Computed values

GaInTe2 (space group No. 23) was studied in PBE0 (remark: doubtful: it includes the strain energy of another functional's geometry), where its formation energy referenced to the I4/mcm phases of InTe and GaTe equals 7.471 meV per atom.